Computed values

When GdCrB4 (space group Pbam) is calculated with r2SCAN, the average Bader charge of Gd is 1.61 e, the average Bader charge of Cr is 0.90 e and the average Bader charge of B is -0.63 e.